monoclinic Si2GeN4 (space group P21/m), V_Si⁰ (site 2 of 2), 28-site supercell, all Δμ = 0 relative to the elemental phases
functional: PET-OMat-S (machine-learned potential)
formation energy: 11.26 eV

hexagonal MgZr3C2 (space group P63/mmc), V_Mg⁰, 36-site supercell, all Δμ = 0 relative to the elemental phases
functional: PET-OMat-S (machine-learned potential)
formation energy: 1.54 eV

triclinic ordered Sn0.3125Ge0.375Si0.3125 (space group P1), Sn_Ge⁰ (site 5 of 6), 32-site supercell, all Δμ = 0 relative to the elemental phases
functional: hybrid DFT (HSE06)
remark: doubtful: it includes the strain energy of another functional's geometry
formation energy: 0.02 eV

orthorhombic CsHg2InTe4 (space group I222), V_Cs⁰, 32-site supercell, all Δμ = 0 relative to the elemental phases
functional: DFT (LDA)
remark: doubtful: it includes the strain energy of another functional's geometry
formation energy: 4.37 eV